Computed values

A C atom (bonded to 3 H and Si; one of 3 alike) of intact adsorbed SiMe3(OMe) on amorphous Al2O3 with 7.2 OH per nm² (coverage 0.90 per nm²) was studied in r2SCAN+rVV10 (remark: one small patch, and a learned potential made the glass; the surface is metastable, as it has a lower form), where its d_C-H equals 1.09 Å, its d_C-Si equals 1.86 Å and its perpendicular height above the outermost heavy atom of the adsorbate-free substrate equals 2.1 Å.
A C atom (in a molecule with no bond to the surface; bonded to H, 2 C and Hf; one of 10 alike) of intact adsorbed HfCp2Me2 on amorphous SiO2 with 4.1 OH per nm² (coverage 0.69 per nm²) was studied in r2SCAN+rVV10 (remark: one small patch, and a learned potential made the glass; the surface is metastable, as it has a lower form), where its d_C-H equals 1.08 Å, its length of the C–C bond equals 1.41 Å, its d_C-Hf equals 2.52 Å and its perpendicular height above the outermost heavy atom of the adsorbate-free substrate equals 2.6 Å.
A C atom (bonded to 3 H and Si; one of 2 alike) of intact adsorbed SiMe2(NMe2)2 on O-covered Mo(110) (0.50 ML, threefold sites, 2×1) (surface coverage 0.89 nm⁻²) was studied in r2SCAN+rVV10, where its d_C-H equals 1.09 Å, its d_C-Si equals 1.88 Å and its perpendicular height above the outermost heavy atom of the adsorbate-free substrate equals 2.8 Å.
Within r2SCAN+rVV10, a C atom (bonded to 3 H and Si; one of 3 alike) of intact adsorbed SiMe3Cl on pristine monoclinic ZrO2(-111) (surface coverage 0.75 nm⁻²) (remark: at best metastable, as a reacted form is lower) is found to have a d_C-H of 1.09 Å, a d_C-Si of 1.86 Å and a perpendicular height above the outermost heavy atom of the adsorbate-free substrate of 4.3 Å.
A C atom (bonded to 3 H and Si; one of 3 alike) of gaseous methoxytrimethylsilane (SiMe3(OMe)) (isolated-molecule calculation) was studied in r2SCAN+rVV10, where its d_C-H equals 1.09 Å and its d_C-Si equals 1.87 Å.
A C atom (in C2H5; bonded to 2 H and C, and to 3 Co of the surface) of reacted AlEt3 (split into C4H10Al (on Co) and C2H5 (on Co)) on uncovered (0001) face of cobalt (surface coverage 1.19 nm⁻²) was studied in r2SCAN+rVV10 (remark: other products may be lower), where its d_C-H equals 1.11 Å, its length of the C–C bond equals 1.53 Å, its distance from C to the nearest surface Co atom equals 2.16 Å, its length of the longest bond from carbon to surface cobalt equals 2.19 Å and its perpendicular height above the outermost heavy atom of the adsorbate-free substrate equals 1.7 Å.
Within r2SCAN+rVV10, a C atom (bonded to 3 H and Si; one of 3 alike) of intact adsorbed SiMe3Cl on O(2×2)/Ru(0001) surface with hcp-site O at 1/4 ML coverage (surface coverage 0.99 nm⁻²) (remark: at best metastable, as a reacted form is lower) is found to have a d_C-H of 1.09 Å, a d_C-Si of 1.85 Å and a perpendicular height above the outermost heavy atom of the adsorbate-free substrate of 2.7 Å.
Within r2SCAN+rVV10, a C atom (in C11H21O2; bonded to H and 2 C) of reacted 2,2,6,6-tetramethyl-3,5-heptanedione (enol) (turned into C11H21O2 (with H from the slab, on Si)) on Si(100)-(2×1):H with H–Si–Si–H dimers (surface coverage 0.42 nm⁻²) (remark: other products may be lower) is found to have a d_C-H of 1.08 Å, a minimum bond distance r_min(C–C) of 1.34 Å, a maximum bond distance r_max(C–C) of 1.50 Å and a perpendicular height above the outermost heavy atom of the adsorbate-free substrate of 3.5 Å.
Within r2SCAN+rVV10, a C atom (bonded to 3 H and C) of gaseous ethanethiol (EtSH) (isolated-molecule calculation) is found to have a d_C-H of 1.09 Å and a length of the C–C bond of 1.52 Å.
A C atom (bonded to H and 3 F) of intact adsorbed CHF3 on HfO2(-111) (monoclinic, hydroxylated, 2.3 terminal OH nm⁻² + 2.3 bridging OH nm⁻²) (surface coverage 0.76 nm⁻²) was studied in r2SCAN+rVV10, where its d_C-H equals 1.09 Å, its length of the shortest carbon–fluorine bond equals 1.32 Å, its d_max(C–F) equals 1.39 Å and its perpendicular height above the outermost heavy atom of the adsorbate-free substrate equals 1.3 Å.
Within r2SCAN+rVV10, a C atom (in C3H8Si; bonded to 3 H and Si; one of 2 alike) of reacted SiMe3Cl (split into C3H8Si (on N and Si), H (on N) and Cl (on Si)) on bare (0001) face of beta-Si3N4 (surface coverage 0.67 nm⁻²) (remark: the surface is metastable, as it has a lower form; other products may be lower) is found to have a d_C-H of 1.09 Å, a d_C-Si of 1.87 Å and a perpendicular height above the outermost heavy atom of the adsorbate-free substrate of 3.0 Å.
Within r2SCAN+rVV10, a C atom (in C2H6ClSi; bonded to 3 H and Si; one of 2 alike) of reacted SiMe2Cl2 (split into C2H6ClSi (on Rh) and Cl (on Rh)) on uncovered (111) face of rhodium (surface coverage 1.01 nm⁻²) (remark: other products may be lower) is found to have a d_C-H of 1.09 Å, a d_C-Si of 1.87 Å and a perpendicular height above the outermost heavy atom of the adsorbate-free substrate of 3.5 Å.
A C atom (bonded to H and 2 C; one of 4 alike) of intact adsorbed benzotriazole on p(2×2)-O/Ir(111) (0.25 ML, fcc hollow) (surface coverage 0.98 nm⁻²) was studied in r2SCAN+rVV10, where its d_C-H equals 1.08 Å, its minimum bond distance r_min(C–C) equals 1.38 Å, its maximum bond distance r_max(C–C) equals 1.40 Å and its perpendicular height above the outermost heavy atom of the adsorbate-free substrate equals 4.0 Å.
A C atom (bonded to H, O and 2 C) of intact adsorbed iPrOH on pristine CoSi2(111) terminated by a complete Si–Co–Si triple layer (surface coverage 0.91 nm⁻²) was studied in r2SCAN+rVV10, where its d_C-H equals 1.09 Å, its d_C-O equals 1.50 Å, its length of the C–C bond equals 1.51 Å and its perpendicular height above the outermost heavy atom of the adsorbate-free substrate equals 2.7 Å.
C substituting for N paired with a H interstitial defect (C_{N}–H_{i}) in AlN (defect charge 0, Cs point symmetry) was studied in HSE06 at r2SCAN's lattice, where its bond length r(C–H) in the defect centre equals 1.095 Å.